Computed values

Within r²SCAN-L, HgSn2Pb3Se6 (space group P-1) is found to have a density of states within about 0.4 eV of the Fermi energy of 0.154 states/eV per atom.

Within TM, Hf incorporated on the Zr sublattice (Hf_Zr) in WTa2Zr2C5 (space group C2/m) (substitution level 1/6) is found to have a density of states within about 0.4 eV of the Fermi energy of 0.277 states/eV per atom.

Fe incorporated on the Cr sublattice (Fe_Cr) in CrNb2Ta3C6 (space group P3m1) (substitution level 1/4) was studied in HSEsol (remark: doubtful: the cell isn't fully relaxed), where its density of states within about 0.4 eV of the Fermi energy equals 0.241 states/eV per atom, its spin polarization around the Fermi energy equals -12.23 %, its total magnetic moment per cell equals 11.07 μ_B and its maximum local spin moment equals 3.557 μ_B.

A neutral Mo-on-Nb antisite (Mo_Nb) (site 1 of 2) in VMoNb2S8 (space group Pmm2) (simulation box of 24 atoms) was studied in PBEsol, where its density of states within about 0.4 eV of the Fermi energy equals 0.429 states/eV per atom, its spin polarization around the Fermi energy equals -9.05 %, its total magnetic moment per cell equals 2.696 μ_B and its maximum local spin moment equals 1.069 μ_B.